r2SCAN with semicore states predicts that an O atom (bonded to 3 In and 1 Ga at 1.81 to 2.38 Å) in amorphous InGaZnO4 of low density (5.53 g/cm³) (defect-free, quenched sample 3) (remark: such values missed their lab check; a learned potential made the glass) has a quadrupole coupling C_Q of ¹⁷O of -3.73 MHz.